Computed values

crystal & space group & system & theory & remark & transition level above valence band (-2/-3) [eV] & transition level below conduction band (-2/-3) [eV] \\
\hline
monoclinic HfO2 & P21/c & vacancy of O next to a vacancy of O, on the O site with 4 Hf neighbours at a mean 2.20 Å and the O site with 4 Hf neighbours at a mean 2.20 Å, net spin 0 μB at charge -2 and 1 μB at charge -3 & HISS & the spin is unsure; this method missed its lab check & 6.37 & 0.20 \\